Calculations on NiTiSb (space group F-43m) with MS2 yield a heat of formation of -0.55 eV per atom. With r2SCAN meta-GGA, we obtain for CaAg2SiSe4 (space group I222) a heat of formation of -0.80 eV per atom. With PET-OMat-S (machine-learned potential), we obtain for Cu4AuZr (space group F-43m) a heat of formation of -0.28 eV per atom. Calculations on AlZnLa (space group Imm2) with PET-OMat-S (machine-learned potential) yield a heat of formation of -0.45 eV per atom. Calculations on Al6AgLa (space group P4/mmm) with HSE06 hybrid DFT (remark: doubtful: it includes the strain energy of another functional's geometry) yield a heat of formation of -0.28 eV per atom. Calculations on Ag2BeSiS4 (space group I-4) with r2SCAN meta-GGA yield a heat of formation of -0.68 eV per atom. Calculations on AlGa3NSbAs2 (space group Pm) with PET-MAD-S 1.6 (machine-learned potential) yield a heat of formation of -0.28 eV per atom. With r2SCAN+rVV10, we obtain for Sn2GeC9 (space group P3m1) a heat of formation of 0.96 eV per atom. With WC, we obtain for Na2YAsO4 (space group P2/m) a heat of formation of -2.18 eV per atom. With r2SCAN-L, we obtain for Hf2CP (space group P63/mmc) a heat of formation of -1.22 eV per atom. With MACE-MPA-0 (machine-learned potential), we obtain for NbAlBa2O6 (space group Fm-3m) a heat of formation of -3.03 eV per atom. With HSE06 hybrid DFT, we obtain for In5LiCa (space group P4/mmm) (remark: doubtful: it includes the strain energy of another functional's geometry) a heat of formation of -0.26 eV per atom. With N12, we obtain for Ca2AuZn2 (space group Immm) a heat of formation of -0.33 eV per atom. Calculations on Cu3PSe4 (space group P-43m) with GGA-PBEsol yield a heat of formation of -0.11 eV per atom. Calculations on SrMgBiH (space group P4/nmm) with GGA-PBEsol yield a heat of formation of -0.63 eV per atom. Calculations on PdSnF6 (space group R-3) with GGA-PBEsol yield a heat of formation of -1.86 eV per atom. With GGA-PBEsol, we obtain for NbAlPb2O6 (space group I4/m) a heat of formation of -2.21 eV per atom. With r2SCAN meta-GGA, we obtain for Cs3RbSe2 (space group P-4m2) a heat of formation of -1.27 eV per atom. With r2SCAN meta-GGA, we obtain for SnZn3SSe3 (space group Pmm2) a heat of formation of -0.63 eV per atom. Calculations on Ba3SrTaNbSe9 (space group P3m1) with MACE-MPA-0 (machine-learned potential) yield a heat of formation of -1.32 eV per atom. With r2SCAN meta-GGA, we obtain for Ga5Au (space group P-62m) a heat of formation of 0.11 eV per atom. With r2SCAN meta-GGA, we obtain for KN3 (space group R-3m) a heat of formation of -0.17 eV per atom. As measured, KN3 (I4/mcm) has a formation enthalpy of -0.33 kcal/mol. Calculations on Li4AuNI2 (space group Immm) with HSE06 hybrid DFT yield a heat of formation of -0.81 eV per atom. With GGA-PBEsol, we obtain for ordered Cd0.8Hg0.2Se (space group I-4) a heat of formation of -0.49 eV per atom.